Simulation summary

α-cristobalite SiO2(101) with 4.9 single silanols per nm², band of the bend of OH bonded to Si (mixed with the Si-O stretch of OH bonded to Si; motion of the slab's own bonds; the 3rd highest in wavenumber of 3 such; 3 modes per cell) at the reacting site after the step O-H* + RuCpEt(CO)2 → O-Ru(C5H5)(CO)2* + C2H6, 1.6 nm² cell
functional: DFT-PBEsol
remark: not checked against measurements; the product may have lower forms
out-of-plane IR intensity per cell: 8.3 km/mol